Simulation summary

Ag2CdGeSeTe3 (Cm) (+2% strain along [100], no Poisson relaxation) was studied in r2SCAN (remark: without LO-TO splitting), where its top optical phonon equals 232 cm⁻¹.
Ti2W (I4/mmm) (+3% biaxial strain in the (001) plane) was studied in HSE06 (remark: without LO-TO splitting), where its top optical phonon equals 302 cm⁻¹.